First-principles data

| Crystal | Symmetry | System | Functional | Remark | Result | measured |
|---|---|---|---|---|---|---|
| triclinic CsKTl2O2 | P-1, triclinic | - | r²SCAN | - | average ε∞ 4.541; long-wavelength index of refraction (isotropic average) 2.131 | - |
| HfO2 | P42/nmc | (100) surface, 5.4 Å film | HSE06@PBE | - | computed VBM–CBM gap 4.29 eV | bulk HfO2 (phase not stated): band gap 5.8 eV (approximate value) |
| rhombohedral ZrNbC2 | R-3m, rhombohedral | (10-10)-oriented surface, film thickness 5.6 Å | PET-MAD-S 1.6 (machine-learned potential) | - | surface energy 3.50 J/m^2 | - |
| hexagonal AuCd | P-6m2, hexagonal | (11-20)-oriented surface, film thickness 6.1 Å | PET-MAD-S 1.6 (machine-learned potential) | - | surface energy 0.60 J/m^2 | - |
| tetragonal CsTlIBr2 | P4/mmm, tetragonal | - | MACE-MPA-0 (machine-learned potential) | doubtful: the cell and its end members may not have kept one structure | CsTlBr3–CsTlI3 mixing energy (Pm-3m endmembers as reference) 2.327 meV/atom | - |
| cubic Mg4TiN4 | P-43m, cubic | point defect C_N, C doping level: 25% | PBE0 | - | computed largest energy gap near the Fermi level 1.288 eV; computed E_gap (HOMO-LUMO) 0.000 eV; net μ_spin per cell 1 μ_B; largest single-site spin moment (m_max) 0.548 μ_B | - |
| hexagonal ZrWC2 | P-6m2, hexagonal | (11-20)-oriented surface, film thickness 6.1 Å | GGA-PBEsol | - | work function Φ 3.50 eV | - |
| α-cristobalite germanium dioxide | P4_12_12, tetragonal | (001)-oriented surface, film thickness 7.2 Å | GGA-PBEsol | - | ionisation energy 8.03 eV | - |
| cubic Hf2RuNi | Fm-3m, cubic | - | GGA-PBE | - | lowest ω_opt(Γ) (< 0 if imaginary) 122.4 1/cm | - |
| trigonal Ga2AlP2As | P3m1, trigonal | (11-20)-oriented surface, film thickness 3.9 Å | RPBE | doubtful: it includes the strain energy of another functional's geometry | surface energy 0.49 J/m^2 | - |
| monoclinic In2GeSiO7 | Cm, monoclinic | point defect N_O (site 4 of 5), 1-in-21 replacement | GGA-PBEsol | - | net μ_spin per cell 1 μ_B; largest single-site spin moment (m_max) 0.562 μ_B | - |
| orthorhombic ordered Ga0.5Al0.5N | Pmn2_1, orthorhombic | (100)-oriented surface, film thickness 4.8 Å | LDA | doubtful: it includes the strain energy of another functional's geometry | surface energy 2.33 J/m^2 | - |
| rhombohedral InAlPAs | R3m, rhombohedral | (11-20)-oriented surface, film thickness 6.2 Å | GGA-PBE | - | ⟨dNN⟩ 2.452 Å; separation of the film's two opposite outermost atomic planes 4.885 Å; shortest interatomic contact 2.361 Å | - |
| HfSn2S5Se | - | ultrathin sheet | GGA-PBE | - | EA 5.52 eV | - |
| trigonal PtSeTe | P3m1, trigonal | - | GGA-PBE | doubtful | electronic DOS in a window of about ±0.4 eV centered on the Fermi energy 0.322 states/eV per atom | - |
| monoclinic ordered Mo0.5W0.5S2 | C2/m, monoclinic | ultrathin sheet, 2L | vdW-DF-C09 | - | EA 4.16 eV | - |